Simulation summary

- monteponite (CdO), neutral Cd vacancy, 32 atoms/cell: DFT-PBE mean radial displacement of the defect's first coordination shell (positive outward) 0.181 Å, maximum change in position of a host atom 0.181 Å
- NbMo₃S₈ (P-6m2, #187): optB88-vdW DOS within ~0.4 eV of EF 0.191 states/eV per atom
- rock-salt CsCl (Fm-3m), (110) surface, 14.6 Å film: DFT-PBE electron affinity χ 1.18 eV
- A-type Y2O3 (P-3m1), (11-20) surface, 9.2 Å film: DFT-PBE calculated Eg 2.63 eV [experiment: bulk Y2O3 (Ia-3): band gap = 5.6 eV (approximate)]
- (11-20)-oriented PbCdSSe surface (R3m, #160), 10.4 Å thin film: DFT-HSE06 electron affinity χ 3.33 eV
- (11-20)-oriented GeSiCSn surface (R3m, #160), 11.2 Å thin film: DFT-PBEsol vacuum work function 4.43 eV
- Ga₃TeSe₂ (Cm, #8), atomically thin sheet, 2-layer: PBE0@PBE ionization potential (IP) 5.90 eV
- LuBa₂Cu₃O₆ (P4/mmm, #123): DFT-PBEsol (remark: doubtful) DOS within ~0.4 eV of EF 0.354 states/eV per atom
- BiSbSe₂Te (Cm, #8), Cl replacing Se (site 1 of 4), 1/12 substitution: DFT-r2SCAN (remark: doubtful: it includes the strain energy of another functional's geometry) ΔE_sub -0.11 eV
- Ga₂Al₂P₃As (Pmm2, #25), neutral Al antisite on the P site (site 1 of 2), 32 atoms per supercell, pure elements as reference: PBEsol+D3 (remark: doubtful: it includes the strain energy of another functional's geometry) defect formation energy 3.53 eV
- Hf₂RuNi (P4/mmm, #123): DFT-PBE unit-cell edge length a 3.212 Å, cell length c 6.428 Å, crystal density 12.94 g/cm3, mean NN distance 2.775 Å, smallest interatomic separation 2.767 Å
- (110)-oriented Heusler NbRu₂Al surface, 4.4 Å thin film: DFT-PBE DOS within ~0.2 eV of EF 0.836 states/eV per atom